LDA gives BiAsSe (No. 12) (P = 0.5 GPa) an atomic volume of 26 Å³/atom.

vdW-DF gives Y$_{2}$Pt$_{6}$B (No. 225) (cell parameters taken from Y$_{2}$Ni$_{6}$B) an average DOS within approximately ±0.2 eV of the Fermi level of 0.634 states/eV per atom.